DFT results

| compound | system | theory | single-atom (Einstein) wavenumber (stiffest axis, with all other atoms held) [cm-1] | single-atom (Einstein) wavenumber (middle axis, with all other atoms held) [cm-1] | single-atom (Einstein) wavenumber (softest axis, with all other atoms held) [cm-1] |
|---|---|---|---|---|---|
| wurtzite aluminum nitride | Hf–B defect pair (HfAl–BAl), charge +1, C1 symmetry, atom: the defect's B, with 4 N as neighbours | DFT (r2SCAN) | 650 | 615 | 577 |